Zr8In4Al3Ga [I4/mmm]
functional: r²SCAN
a-axis length: 6.147 Å
unit-cell parameter c: 17.37 Å
crystallographic density D_x: 6.781 g/cm^3
average nearest-neighbour interatomic distance: 2.979 Å

TaNb2VN4 [#25], external pressure of 6 GPa
functional: r²SCAN
a-axis length: 2.891 Å
lattice parameter b: 5.627 Å
unit-cell parameter c: 4.989 Å
crystallographic density D_x: 9.691 g/cm^3
average nearest-neighbour interatomic distance: 2.159 Å
minimum distance from Ta to its nearest neighbors: 2.150 Å